At the r2SCAN + SOC level, valence-band holes in Y2CdGe2 in No. 127 (remark: The undoped crystal's own electrons and holes change the coefficient by 10 μV/K or more up to 10²¹ per cm³ at 300 K, up to 10²¹ at 600 K and up to 10²¹ at 900 K, and the second set's often at heavier doping and lower temperature too. Those values, of which some even have their sign reversed, hang on the overlap, and on giving electrons and holes the same relaxation time. r2SCAN can close a real gap. HSE06 gives these bands no gap) shows a peak thermoelectric power factor per relaxation time at 600 K of 0.11 ×10¹⁰ W/(m K² s) and a peak thermoelectric power factor per relaxation time at 900 K of 1.2 ×10¹⁰ W/(m K² s).
At the HSE06 + SOC level, n-type carriers in BaCuGaF6 in No. 5 shows a thermoelectric power at 600 K and a carrier density of 1e+18 cm⁻³ of -517 μV K⁻¹, a thermoelectric power at 600 K and a carrier density of 1e+19 cm⁻³ of -321 μV K⁻¹ and a thermoelectric power at 600 K and a carrier density of 1e+20 cm⁻³ of -142 μV K⁻¹.
According to r²SCAN, La3CdAlS7 in No. 173 (at 600 K) has a third-order force as a percentage of the second-order force for classical thermal displacements of 25, a four-phonon percentage of the total scattering rate of heat-carrying phonons of 11 and a coherences' conductivity κC as a percentage of total lattice thermal conductivity of 31.
According to r2SCAN+U and HSE06, Zn2VO(PO4)2 in No. 108 has a total (electronic + ionic) dielectric constant of 7.